DFT results

AsGa (F-43m, no. 216), interstitial oxygen at the 90° Shockley partial with an gallium core, Burgers vector 1/6⟨112⟩, line along ⟨110⟩, glide plane (111), core structure: glide set, with the double-period reconstruction, one defect per 16.0 Å of line / dielectric-dependent r²SCAN hybrid on r²SCAN geometries (remark: the same calculation in r2SCAN missed its lab check in Si; includes the potential of a charged line, which depends on the cell) / dislocation binding energy with the Fermi level at the middle of the band gap, positive if attractive, defect charge 0 in the bulk and +2 at the dislocation core 1.55 eV
W (Im-3m), Sb on W's site at the ⟨100⟩ edge dislocation, Burgers vector ⟨100⟩, line along ⟨011⟩, glide plane (011), one defect per 8.9 Å of line / RPBE on PBEsol geometries (remark: the same calculation in r2SCAN missed its lab check) / Eb to the dislocation, positive if attractive 2.24 eV
GaSb (F-43m), Ge on Sb's site at the Ga core of the 30° Shockley partial, Burgers vector 1/6⟨112⟩, line along ⟨110⟩, glide plane (111), core structure: glide set, with its core atoms paired along the line, one defect per 17.3 Å of line / HSE06 on r²SCAN geometries (remark: the same calculation in r2SCAN missed its lab check in Si; only the best place tried, as it's hardly bound or is repelled; includes the potential of a charged line, which depends on the cell; an electronic state is unsure) / dislocation binding energy of the defect with charge -1, positive if attractive -0.05 eV
CSi (P63mc, no. 186), Sc substituting for Si at the C-core basal-plane 90° Shockley partial, 4H polytype, Burgers vector 1/3⟨1-100⟩, line along ⟨11-20⟩, glide plane (0001), core structure: glide set, with the double-period reconstruction, one defect per 12.3 Å of line / HSE06 on r²SCAN geometries (remark: the same calculation in r2SCAN missed its lab check in Si) / dislocation binding energy of the defect with charge -1, positive if attractive 1.21 eV / dislocation binding energy of the defect with charge 0, positive if attractive 2.00 eV
InP (F-43m, no. 216), S_P at the In core of the 90° Shockley partial dislocation, Burgers vector 1/6⟨112⟩, line along ⟨110⟩, glide plane (111), core structure: glide set, with the double-period reconstruction, one defect per 16.7 Å of line / HSE06 on r²SCAN geometries (remark: the same calculation in r2SCAN missed its lab check in Si; includes the potential of a charged line, which depends on the cell) / binding energy to the dislocation (positive = attractive) at a Fermi level 0.82 eV above the VBM 0.55 eV / binding energy to the dislocation (positive = attractive) at a Fermi level 1.35 eV above the VBM 0.54 eV
GaN (P63mc, no. 186), zinc on the gallium site at the undissociated basal-plane screw dislocation, Burgers vector 1/3⟨11-20⟩, line along ⟨11-20⟩, core structure: shuffle set, in the middle of a six-membered ring, one defect per 12.7 Å of line / HSE06 on r²SCAN geometries (remark: the same calculation in r2SCAN missed its lab check in Si) / binding energy to the dislocation (positive = attractive) at a Fermi level 0.16 eV above the VBM 1.01 eV / binding energy to the dislocation (positive = attractive) at a Fermi level 2.98 eV above the VBM 0.52 eV
Si (Fd-3m, no. 227), tungsten on the silicon site at the undissociated screw dislocation, Burgers vector 1/2⟨110⟩, line along ⟨110⟩, core structure: glide set, reconstructed with a double period, one defect per 15.4 Å of line / dielectric-dependent r²SCAN hybrid on r²SCAN geometries (remark: the same calculation in r2SCAN missed its lab check) / dislocation binding energy of the defect with charge 0, positive if attractive 0.91 eV
GaP (F-43m, no. 216), substitutional As on the Ga site at the Ga core of a Lomer dislocation, Burgers vector 1/2⟨110⟩, line along ⟨110⟩, glide plane (001), core structure: 5/7 ring, one defect per 15.4 Å of line / dielectric-dependent r²SCAN hybrid on r²SCAN geometries (remark: the same calculation in r2SCAN missed its lab check in Si; includes the potential of a charged line, which depends on the cell; the crystal between the cell's cores is strongly sheared) / dislocation binding energy with the Fermi level at the middle of the band gap, positive if attractive, defect charge +1 in the bulk and +2 at the dislocation core 2.11 eV
Ge (Fd-3m, no. 227), Ti interstitial at the Lomer dislocation, Burgers vector 1/2⟨110⟩, line along ⟨110⟩, glide plane (001), core structure: 5/7 ring, one defect per 16.1 Å of line / HSE06 on r²SCAN geometries (remark: the same calculation in r2SCAN missed its lab check in Si; may be much too strong, as the cell's other dislocations add to the shear; an electronic state is unsure; the crystal between the cell's cores is strongly sheared) / binding energy to the dislocation (positive = attractive) at a Fermi level 0.05 eV above the VBM 0.40 eV / binding energy to the dislocation (positive = attractive) at a Fermi level 0.14 eV above the VBM 0.49 eV
AsB (F-43m, no. 216), P_B at the As core of the 30° Shockley partial dislocation, Burgers vector 1/6⟨112⟩, line along ⟨110⟩, glide plane (111), core structure: glide set, with its core atoms paired along the line, one defect per 13.5 Å of line / HSE06 on r²SCAN geometries (remark: the same calculation in r2SCAN missed its lab check in Si) / dislocation binding energy with the Fermi level at the middle of the band gap, positive if attractive, defect charge +2 in the bulk and 0 at the dislocation core 1.31 eV / dislocation binding energy of the defect with charge +1, positive if attractive 1.05 eV / dislocation binding energy of the defect with charge 0, positive if attractive 1.90 eV
Ag (Fm-3m, no. 225), interstitial fluorine atom at the 1/2⟨110⟩ edge dislocation, slip vector 1/2⟨110⟩ on (111), line sense along ⟨112⟩, one defect per 9.9 Å of dislocation length / DFT-PBEsol (remark: the same calculation in r2SCAN missed its lab check) / Eb to the dislocation, positive if attractive 0.77 eV
CdTe (F-43m, no. 216), interstitial sodium at the 30° Shockley partial with an tellurium core, b = (1/6)⟨112⟩, line along ⟨110⟩, gliding on (111), most stable core structure found, 18.5 Å of dislocation line per defect / DFT (r2SCAN) (remark: this method missed its lab check in Si; includes the potential of a charged line, which depends on the cell) / dislocation binding energy of the defect with charge +1, positive if attractive 0.79 eV